Calculated properties

According to r2SCAN with half a core hole, an O atom (neighbours Ga at 1.95 Å (which has 4 O), Zn at 2.04 Å (4 O), Zn at 2.07 Å (5 O), In at 2.10 Å (5 O)) in InGaZnO4 in the amorphous phase (defect-free, quenched sample 1, 1 eV broadening, energy scale calibrated to ZnO's measured peak) (remark: such values missed their lab check; a learned potential made the glass) has an O K-edge absorption threshold (taken at a cross-section of 0.25 Mb) of 531.75 eV, a center of gravity of the O K-edge absorption from 528 to 548 eV of 538.86 eV, an E_peak (O K-edge XAS, peak 1 of 2) of 534.9 eV and an E_peak (O K-edge XAS, 2nd of 2 peaks) of 540.1 eV.